crystal	system	theory	remark	cation ⟨q_Bader⟩ in cation layer 1 [e]	cation ⟨q_Bader⟩ in cation layer 2 [e]	cation ⟨q_Bader⟩ in cation layer 3 [e]	cation ⟨q_Bader⟩ in cation layer 4 [e]	cation ⟨q_Bader⟩ in cation layer 5 [e]	cation ⟨q_Bader⟩ in cation layer 6 [e]
a shorted capacitor of polar (Pca21) Hf0.5Zr0.5O2 (111) between Ru(0001) electrodes	6 cation planes thick, ordered alloy, hcp Ru strained to fit the film, abrupt single-domain model, polarization counted from cubic fluorite, with 1 O added for each outermost cation at its top interface, polarized away from the top interface, planes counted from the interface that the polarization points away from	r2SCAN+rVV10	not checked against measurements	2.66	2.67	2.67	2.67	2.67	2.54